Calculated properties

| formula | case | theory | remark | X-ray absorption cross-section σ at O K-edge peak 1 of 2 [Mb] | O K-edge XAS peak cross-section (peak 2 of 2) [Mb] |
|---|---|---|---|---|---|
| amorphous InGaZnO4 | O atom (neighbours Ga at 1.86 Å (which has 5 O), Zn at 1.97 Å (4 O), Zn at 2.14 Å (5 O), In at 2.20 Å (5 O)), defect-free, quenched sample 6, 1 eV broadening, energy scale calibrated to ZnO's measured peak | r2SCAN with half a core hole | not checked against measurements; a learned potential made the glass | 1.01 | 1.29 |